First-principles data

Within transition-state theory with Eckart tunneling on ωB97M-V//ωB97X-D3(BJ), gas-phase abstraction from CrO<sub>2</sub>Cl<sub>2</sub> by CH<sub>3</sub> to form CrO<sub>2</sub>Cl and CH<sub>3</sub>Cl (remark: not checked against measurements) is found to have a log10 of the reaction probability per collision (100 °C, high-pressure limit) of -3.9, a log10 of the reaction probability per collision (200 °C, high-pressure limit) of -3.7, a log10 of the reaction probability per collision (300 °C, high-pressure limit) of -3.6 and a log10 of the reaction probability per collision (400 °C, high-pressure limit) of -3.5.
Within transition-state theory with Eckart tunneling on ωB97M-V//ωB97X-D3(BJ), the gas-phase oxidative addition of PH<sub>3</sub> to RhCl(CO) to form RhH(PH<sub>2</sub>)Cl(CO) (remark: this method missed its lab check on rates; in ωB97M-V at 300 °C it's limited by collisions, so only an upper bound; needs a change of spin, so may be far slower; another path, which needs no crossing of spins, may set the rate; overstated, as the saddle lies below the reactants; may be far slower at low pressure) is found to have a log10 of the reaction probability per collision (100 °C, singlet path, high-pressure limit) of 0.0, a log10 of the reaction probability per collision (200 °C, singlet path, high-pressure limit) of 0.0, a log10 of the reaction probability per collision (300 °C, singlet path, high-pressure limit) of 0.0 and a log10 of the reaction probability per collision (400 °C, singlet path, high-pressure limit) of -0.1.
the gas-phase proton-transfer reaction MoOCl<sub>2</sub>F<sub>2</sub> + HF → MoOClF<sub>3</sub> + HCl was studied in transition-state theory with Eckart tunneling on ωB97M-V//ωB97X-D3(BJ) (remark: this method missed its lab check on rates), where its log10 of the reaction probability per collision (100 °C, high-pressure limit) equals -7.4, its log10 of the reaction probability per collision (200 °C, high-pressure limit) equals -6.8, its log10 of the reaction probability per collision (300 °C, high-pressure limit) equals -6.3 and its log10 of the reaction probability per collision (400 °C, high-pressure limit) equals -6.0.
the gas-phase ligand exchange W(CH3)6 + GeH4 → WH(CH3)5 + GeH3CH3 was studied in transition-state theory with Eckart tunneling on ωB97M-V//ωB97X-D3(BJ) (remark: not checked against measurements), where its log10 of the reaction probability per collision (100 °C, high-pressure limit) equals -17.8, its log10 of the reaction probability per collision (200 °C, high-pressure limit) equals -15.2, its log10 of the reaction probability per collision (300 °C, high-pressure limit) equals -13.5 and its log10 of the reaction probability per collision (400 °C, high-pressure limit) equals -12.3.
Within transition-state theory with Eckart tunneling on ωB97M-V//ωB97X-D3(BJ), the gas-phase abstraction Co(EtCp)2 + OH → Co(cyclo[C(CH2CH2)CHCHCHCH])(EtCp) + H2O (remark: not checked against measurements) is found to have a log10 of the reaction probability per collision (100 °C, high-pressure limit) of -3.6, a log10 of the reaction probability per collision (200 °C, high-pressure limit) of -3.6, a log10 of the reaction probability per collision (300 °C, high-pressure limit) of -3.6 and a log10 of the reaction probability per collision (400 °C, high-pressure limit) of -3.7.
Within transition-state theory with Eckart tunneling on ωB97M-V//ωB97X-D3(BJ), the vapor-phase ligand metathesis of TiF<sub>4</sub> with In(CH<sub>3</sub>)<sub>3</sub> giving Ti(CH<sub>3</sub>)F<sub>3</sub> and In(CH<sub>3</sub>)<sub>2</sub>F (remark: not checked against measurements; a lower saddle may exist; overstated, as the saddle lies below the reactants) is found to have a log10 of the reaction probability per collision (100 °C, high-pressure limit) of -8.6, a log10 of the reaction probability per collision (200 °C, high-pressure limit) of -6.8, a log10 of the reaction probability per collision (300 °C, high-pressure limit) of -6.2 and a log10 of the reaction probability per collision (400 °C, high-pressure limit) of -6.0.
IrClF5 + HCl → IrCl2F4 + HF (gas-phase protonolysis) was studied in transition-state theory with Eckart tunneling on ωB97M-V//ωB97X-D3(BJ) (remark: this method missed its lab check on rates; one step's saddle wasn't found in DFT; strong spin-orbit coupling is left out), where its log10 of the reaction probability per collision (100 °C, high-pressure limit) equals -10.2, its log10 of the reaction probability per collision (200 °C, high-pressure limit) equals -8.6, its log10 of the reaction probability per collision (300 °C, high-pressure limit) equals -7.6 and its log10 of the reaction probability per collision (400 °C, high-pressure limit) equals -6.9.
Within transition-state theory with Eckart tunneling on ωB97M-V//ωB97X-D3(BJ), the gas-phase proton-transfer reaction Ta(NH<sub>2</sub>)<sub>2</sub>F<sub>3</sub> + NH<sub>3</sub> → Ta(NH<sub>2</sub>)<sub>3</sub>F<sub>2</sub> + HF (remark: this method missed its lab check on rates) is found to have a log10 of the reaction probability per collision (100 °C, high-pressure limit) of -13.6, a log10 of the reaction probability per collision (200 °C, high-pressure limit) of -11.7, a log10 of the reaction probability per collision (300 °C, high-pressure limit) of -10.5 and a log10 of the reaction probability per collision (400 °C, high-pressure limit) of -9.6.
the vapor-phase ligand metathesis of ZnCl<sub>2</sub> with SiH<sub>2</sub>I<sub>2</sub> giving ZnClI and SiH<sub>2</sub>ClI was studied in transition-state theory with Eckart tunneling on ωB97M-V//ωB97X-D3(BJ) (remark: not checked against measurements), where its log10 of the reaction probability per collision (100 °C, high-pressure limit) equals -10.0, its log10 of the reaction probability per collision (200 °C, high-pressure limit) equals -8.9, its log10 of the reaction probability per collision (300 °C, high-pressure limit) equals -8.1 and its log10 of the reaction probability per collision (400 °C, high-pressure limit) equals -7.5.
Within transition-state theory with Eckart tunneling on ωB97M-V//ωB97X-D3(BJ), the gas-phase reaction Hf(CH3)2Cp2 + HOSiH2OSiH2OH → Hf(OSiH2OSiH2OH)(CH3)Cp2 + CH4 (path: direct proton transfer from the second OH; second reactant: a molecular model of a pair of neighbouring silanols; surface modeled: silica) (remark: not checked against measurements) is found to have a log10 of the reaction probability per collision (100 °C, high-pressure limit) of -9.2, a log10 of the reaction probability per collision (200 °C, high-pressure limit) of -9.0, a log10 of the reaction probability per collision (300 °C, high-pressure limit) of -8.9 and a log10 of the reaction probability per collision (400 °C, high-pressure limit) of -8.8.
Within transition-state theory with Eckart tunneling on ωB97M-V//ωB97X-D3(BJ), the gas-phase abstraction Cu(P(CH3)3)Cp + Cl → Cu(P(CH2)(CH3)2)Cp + HCl (remark: not checked against measurements; overstated, as the saddle lies below the reactants; the pair may be trapped as a complex) is found to have a log10 of the reaction probability per collision (100 °C, high-pressure limit) of -0.4, a log10 of the reaction probability per collision (200 °C, high-pressure limit) of -0.8, a log10 of the reaction probability per collision (300 °C, high-pressure limit) of -1.1 and a log10 of the reaction probability per collision (400 °C, high-pressure limit) of -1.3.
Within transition-state theory with Eckart tunneling on ωB97M-V//ωB97X-D3(BJ), the gas-phase oxidative addition RuH2(PF3)3 + CH3CH2I → RuH2(C2H5)I(PF3)3 (remark: this method missed its lab check on rates; may be far slower at low pressure; backside and radical paths weren't searched) is found to have a log10 of the reaction probability per collision (100 °C, high-pressure limit) of -17.0, a log10 of the reaction probability per collision (200 °C, high-pressure limit) of -14.9, a log10 of the reaction probability per collision (300 °C, high-pressure limit) of -13.5 and a log10 of the reaction probability per collision (400 °C, high-pressure limit) of -12.4.
the gas-phase abstraction reaction between Sb(N(CH<sub>3</sub>)<sub>2</sub>)3 and oxygen atoms producing Sb(CH<sub>3</sub>NCH<sub>2</sub>)(N(CH<sub>3</sub>)<sub>2</sub>)2 plus OH was studied in transition-state theory with Eckart tunneling on ωB97M-V//ωB97X-D3(BJ) (remark: in ωB97M-V at 300 °C it's limited by collisions, so only an upper bound; overstated, as the saddle lies below the reactants; the pair may be trapped as a complex), where its log10 of the reaction probability per collision (100 °C, high-pressure limit) equals 0.0, its log10 of the reaction probability per collision (200 °C, high-pressure limit) equals 0.0, its log10 of the reaction probability per collision (300 °C, high-pressure limit) equals 0.0 and its log10 of the reaction probability per collision (400 °C, high-pressure limit) equals 0.0.
Within transition-state theory with Eckart tunneling on ωB97M-V//ωB97X-D3(BJ), the gas-phase protolysis W(OH)3Cl2 + H2O → W(OH)4Cl + HCl (remark: this method missed its lab check on rates; a structure keeps a stray imaginary mode; strong spin-orbit coupling is left out) is found to have a log10 of the reaction probability per collision (100 °C, high-pressure limit) of -6.3, a log10 of the reaction probability per collision (200 °C, high-pressure limit) of -5.9, a log10 of the reaction probability per collision (300 °C, high-pressure limit) of -5.6 and a log10 of the reaction probability per collision (400 °C, high-pressure limit) of -5.4.
gas-phase abstraction from Ga(CH<sub>3</sub>)<sub>3</sub> by CF<sub>3</sub> to form Ga(CH<sub>2</sub>)(CH<sub>3</sub>)<sub>2</sub> and CHF<sub>3</sub> was studied in transition-state theory with Eckart tunneling on ωB97M-V//ωB97X-D3(BJ), where its log10 of the reaction probability per collision (100 °C, high-pressure limit) equals -7.5, its log10 of the reaction probability per collision (200 °C, high-pressure limit) equals -7.0, its log10 of the reaction probability per collision (300 °C, high-pressure limit) equals -6.5 and its log10 of the reaction probability per collision (400 °C, high-pressure limit) equals -6.1.
the gas-phase silylation WH2Cp2 + Si2Cl6 → WH(SiCl3)Cp2 + SiHCl3 was studied in transition-state theory with Eckart tunneling on ωB97M-V//ωB97X-D3(BJ) (remark: not checked against measurements; part of the path wasn't followed, so the barrier may be higher), where its log10 of the reaction probability per collision (100 °C, high-pressure limit) equals -17.3, its log10 of the reaction probability per collision (200 °C, high-pressure limit) equals -15.0, its log10 of the reaction probability per collision (300 °C, high-pressure limit) equals -13.5 and its log10 of the reaction probability per collision (400 °C, high-pressure limit) equals -12.5.